First-principles data

Sc$_2$ZrPd$_2$Pt (space group Immm, #71)
functional: r²SCAN
average distance from Pd to its 9 nearest neighbors: 2.847 angstrom